TiWC₂ (#166), chlorine on the carbon site, sublattice concentration 1/26 by RPBE (remark: doubtful: it includes the strain energy of another functional's geometry) => ΔE_sub 1.98 eV
CoNiSi₄(1 0 0) slab (#129), film 3.8 angstroms in thickness by DFT-PBE => work function 4.52 eV
hexagonal close-packed ruthenium metal(0001) slab, film 6.4 angstroms in thickness by DFT-r2SCAN (remark: doubtful: it includes the strain energy of another functional's geometry) => γ_surf 2.69 J m⁻²
Ir₂NiSi₆ (#12) by DFT-r2SCAN => DOS within ~0.4 eV of EF 0.241 states/eV per atom
antimony triselenide (#62), free-standing 2D crystal, 4-layer stack by PBE+D3(BJ) => average nearest-neighbor distance ⟨dNN⟩ 2.680 Å, height difference Δz between the highest and lowest atoms 22.89 Å, average spacing between adjacent layers 5.890 Å
CdHgTe2 (R3m), Al substituting for Hg, 1 in 7 by SevenNet-0 (machine-learned potential) => ΔE_sub -0.64 eV
Nb₃VC₂N₂(11-20) slab (#187), film 9.1 angstroms in thickness by DFT-PBE => average nearest-neighbor distance ⟨dNN⟩ 2.047 Å, z_max − z_min of the slab's atomic positions 7.597 Å, shortest interatomic contact 2.008 Å
tetragonal copper iodide, free-standing 2D crystal, 2-layer stack by PBE+D3(BJ) => ionisation energy 4.65 eV [measured: CuI (F-43m): ionisation energy = 5.2 eV]
tetragonal SiS2 (I-42d), (110) surface, 7.6 Å film by DFT-PBE => theoretical minimum vertical band gap 2.335 eV
AlB₃N₄, free-standing 2D crystal by revPBE => CBM depth below vacuum 1.23 eV
VTaNbC3 (P3m1), neutral V-on-Nb antisite, 24-atom cell, from the pure elements by DFT-r2SCAN => E_form 0.34 eV
lanthanum yttrium oxide (#12) by MACE-MPA-0+D3(BJ) (machine-learned potential) => average volume per atom 14.9 Å3/atom
CdSn₂Cl₆ (#162) by DFT-PBEsol (remark: doubtful) => static dielectric constant 20.4
Si₅C₃ (#1), neutral carbon-on-silicon antisite defect (next to 3 C), C-rich limit, 32-atom supercell by MACE-MPA-0 (machine-learned potential) => E_form 2.27 eV
hcp metallic lead(0001) slab (#194), film 5.8 angstroms in thickness by DFT (LDA) => γ_surf 0.36 J m⁻² [measured: Pb (Fm-3m): mean surface energy = 0.62 J/m² (high temperature, near melting point)]
HfTiN (Cmmm), (010) surface, 7.5 Å film by DFT-PBEsol => work function 3.61 eV